Calculated properties

According to HSE06 on r2SCAN geometries, a Ga atom (bonded to 4 O; 3.52 Å from the defect) at interstitial H (charge -1; as H on metal; nearest metals Zn at 1.7 Å, In at 2.0 Å, Ga at 2.4 Å, Zn at 3.0 Å and Ga at 3.1 Å) in a-InGaZnO4 model prepared by cooling at 3 K/ps (remark: such values missed their lab check; a learned potential made the glass; usually not the lowest form at this charge) has a C_Q (e²qQ/h) of ⁷¹Ga of 16.4 MHz.